{"formula": "Y-doped polar orthorhombic Hf₀.₅Zr₀.₅O₂ (Pca2₁) with Y on 6.25% of cation sites and charge-compensating vacancies on 1.56% of O sites", "case": "-1% biaxially strained (111) film, disorder represented by a single Hf₁₅Zr₁₅Y₂O₆₃ SQS, concerted polarization flip, polar and spacer layers exchanging roles", "xc": "HSE06 on r2SCAN+rVV10 geometries", "remark": "not checked against measurements", "polarization reversal barrier [meV per formula unit]": 45.7}
{"formula": "dissociative electron ionisation of an isolated Mo(CF₃)Cl₅ molecule into MoCl₅⁺, neutral CF₃ and 2 outgoing electrons", "xc": "B2GP-PLYP-D3(BJ)//ωB97X-D3(BJ)", "remark": "not checked against measurements", "thermochemical reaction threshold ΔE(0 K) [eV]": 9.48}
{"formula": "low-density amorphous structure of InGaZnO₄ at 5.24 grams per cubic centimetre", "case": "Ga atom (neighbours O at 1.83, 1.83 and 1.87 Å; H at 1.62 Å; nearest metal Ga at 3.03 Å; 1.62 Å from the defect) at an O vacancy holding one H (charge -1; as H on metal; the missing O was bonded to 2 In and 1 Ga; nearest metals Ga at 1.8 Å, In at 2.2 Å, In at 2.5 Å, Ga at 3.2 Å and In at 3.5 Å)", "xc": "HSE06 on r2SCAN geometries", "remark": "such values missed their lab check; a learned potential made the glass; metals trap two of the electrons, and in HSE06 such forms are almost never as stable as charge +1; includes a lasting rearrangement of the glass", "⁷¹Ga quadrupole coupling constant (C_Q) [MHz]": 10.1, "ηQ": 0.41}
{"formula": "elementary step *CH₃C(O)₂CHC(CH₃)O → *acac + *O over Ru(0001)", "case": "acac: acetylacetonate", "xc": "harmonic transition-state theory on rev-vdW-DF2", "remark": "this method missed its lab check on barriers", "log10 of the forward rate coefficient in s⁻¹ at 200 °C": 11.5, "log10 of the forward rate coefficient in s⁻¹ at 300 °C": 11.9, "log10 of the forward rate coefficient in s⁻¹ at 400 °C": 12.2, "base-10 logarithm of the per-site reverse rate constant in s⁻¹ at 300 °C and unit coverages": 1.4}